Computed values

Within the study of a defect (r²SCAN, against HSE06's band edges), Co_{i} in delafossite copper aluminum dioxide (space group R-3m) is found to have a formation energy of the defect with the Fermi level at mid-gap, under growth conditions that favour it of 5.23 eV and an interstitial E_f at EF = Eg/2 (elemental chemical potential) of 4.31 eV.